Simulation summary

Compound, Space group, System, Functional, Remark, Surface energy [J/m²]
Mo3Cr(110) surface, P4/mmm, 8.7 Å film, HISS, doubtful: it includes the strain energy of another functional's geometry, 3.6
SrScSn(100) surface, P4/nmm, 4.8 Å film, PET-OMAD-S (machine-learned potential), -, 0.7
MgNbZn2(110) surface, P4/mmm, 8.3 Å film, DFT-PBEsol, -, 1.4
Ag2Cu7(001) surface, I4/mmm, 15.2 Å film, DFT (r2SCAN), -, 1.0
Ru2AlP(100) surface, Cmcm, 7.7 Å film, DFT (r2SCAN), -, 2.1
Nb5CrMn4(101) surface, P4/mmm, 11.9 Å film, DFT-PBEsol, -, 3.2
Ba4PI5(100) surface, C2/m, 10.1 Å film, DFT (LDA), doubtful: it includes the strain energy of another functional's geometry, 0.1
CuIn2PSe2(100) surface, I-4m2, 8.2 Å film, DFT (LDA), doubtful: it includes the strain energy of another functional's geometry, 0.6